DFT results

| Formula | Symmetry | Case | Method | Remark | Substitution energy E_sub [eV] |
|---|---|---|---|---|---|
| orthorhombic magnesium silicon nitride | Pna21 | Sb at the Mg position, 1/8 substitution | DFT-PBEsol | - | 6.11 |
| TaNb2MoGe8 | Pm | Ga at the Ge position (site 1 of 8), 1/16 substitution | DFT-PBEsol | - | 0.66 |
| c-boron nitride | - | Sn at the B position, 1/27 substitution | optPBE-vdW | - | 13.28 |
| BaCu2GeSe4 | P3121 | Pb at the Cu position, 1/6 substitution | DFT (LDA) | doubtful: it includes the strain energy of another functional's geometry | 0.72 |
| ZrSiC2 | P3m1 | In at the Zr position, 1/9 substitution | DFT-PBEsol | - | 2.82 |
| Pd3Ge4 | R-3m | Co substituting for Pd (next to 7 Ge and 1 Pd), 1 in 12 | DFT-HSE06 | - | 0.87 |
| LiNb3O8 (lithium triniobate) | Cm | Mg at the Li position, 1/4 substitution | SevenNet-0+D3(BJ) (machine-learned potential) | - | -1.72 |
| CeIrAlH2 | P63/mmc | N substituting for H, 1 in 12 | SevenNet-0 (machine-learned potential) | - | -0.64 |